CNTiV in P3m1, trigonal was studied in TPSS, where its magnetization M equals 0.2 μB per atom.